Simulation summary

bare monoclinic HfO2(001), intact adsorbed Hf(NMe2)4, coverage 0.95 per nm²; r2SCAN on r2SCAN+rVV10 geometries (remark: the surface is metastable, as it has a lower form; partly dissociated, with a bond stretched by over 18%; includes a rearrangement of the slab); adsorbate-induced VL shift vs. the surface before adsorption -0.67 eV
amorphous SiO2 with 4.1 F atoms/nm², intact adsorbed 1,2,4-triazole, coverage 0.69 per nm²; r2SCAN on r2SCAN+rVV10 geometries (remark: one small patch, and a learned potential made the glass; the surface is metastable, as it has a lower form); adsorbate-induced VL shift vs. the surface before adsorption -0.68 eV
pristine anatase TiO2(101), intact adsorbed AlMe2(OiPr), coverage 0.86 per nm²; r2SCAN on r2SCAN+rVV10 geometries; adsorbate-induced VL shift vs. the surface before adsorption -0.35 eV
hydrogen-passivated Si0.5Ge0.5(100)-2×1 surface (one H on each dimer atom), reacted C2H2 (inserted into a surface Ge-Si bond), coverage 0.82 per nm²; r2SCAN on r2SCAN+rVV10 geometries (remark: one random arrangement of the alloy; other products may be lower); adsorbate-induced VL shift vs. the surface before adsorption -0.19 eV
hydroxylated (-111) face of monoclinic-phase ZrO2 bearing 4.5 bridging OH groups per square nanometer, intact adsorbed Sn(NMe2)4, coverage 0.75 per nm²; r2SCAN on r2SCAN+rVV10 geometries (remark: a bond of the surface opens); adsorbate-induced VL shift vs. the surface before adsorption -0.05 eV
β-Si3N4(0001) (6.0 NH2/nm², 6.0 NH/nm²), adsorbed product of the step N-SiH(NMe2)2* + H → N-Si(NMe2)2* + H2 (earlier: SiH(NMe2)3 binds at N-H and loses NMe2 as HNMe2), coverage 0.67 per nm²; r2SCAN on r2SCAN+rVV10 geometries (remark: the product may have lower forms); adsorbate-induced VL shift vs. the surface before adsorption 0.04 eV
bare amorphous Al2O3, intact adsorbed acetic acid, coverage 0.90 per nm²; r2SCAN on r2SCAN+rVV10 geometries (remark: one small patch, and a learned potential made the glass; at best metastable, as a reacted form is lower); adsorbate-induced VL shift vs. the surface before adsorption -0.86 eV